First-principles data

Within transition-state theory on rev-vdW-DF2//r2SCAN+rVV10, the reaction O-Mn(EtCp)* + H2O → O-Mn(OH)* + EtCpH (co-reactant's ligand exchange; following O-H* + Mn(EtCp)2 → O-Mn(EtCp)* + EtCpH; the grafted Mn is bonded to one O and one OH of the surface) on α-cristobalite SiO2(101) with 4.9 single silanols per nm² (1.63 nm² cell) (remark: r2SCAN+rVV10 missed its lab check on barriers; the products lie above the transition state) is found to have a log10 of the number of barrier crossings per second per free site from the gas at 1 Torr, 100 °C of 3.1, a log10 of the number of barrier crossings per second per free site from the gas at 1 Torr, 200 °C of 2.8, a log10 of the number of barrier crossings per second per free site from the gas at 1 Torr, 300 °C of 2.6, a log10 of the number of barrier crossings per second per free site from the gas at 1 Torr, 400 °C of 2.5, a log10 of the surface reaction rate constant in s⁻¹, starting from the adsorbed state, at 100 °C of 5.9 and a log10 of the surface reaction rate constant in s⁻¹, starting from the adsorbed state, at 200 °C of 7.2.